| compound | system | method | remark | result |
|---|---|---|---|---|
| β-Si3N4(0001) with 6.0 NH2 and 6.0 NH per nm² | band of the bend of NH bonded to two Si (the 3rd highest in wavenumber of 4 such; one mode per cell) at the reacting site after the step N-H* + SiCl4 → N-SiCl3* + HCl, 1.5 nm² cell | r2SCAN+rVV10 | such values missed their lab check in r2SCAN+rVV10; the product may have lower forms | harmonic frequency 1176 1/cm; harmonic wavenumber after deuteration (H → D) 1002 1/cm |
| hydroxylated (-111) surface of monoclinic HfO₂ with 2.3 terminal OH/nm² and 2.3 bridging OH/nm² | gain peak (mostly the antisymmetric C-H stretch of CH3 bonded to In; the lower in wavenumber of 2 such) in the infrared difference spectrum (after less before, reacting groups only, field normal to the surface, 20 cm-1 line width) of the step O-H* + InMe3 → O-InMe2* + CH4, cell covering 1.3 square nanometres | r2SCAN+rVV10 | such values missed their lab check in r2SCAN+rVV10; noisy force constants; the product may have lower forms | harmonic frequency 3086 1/cm |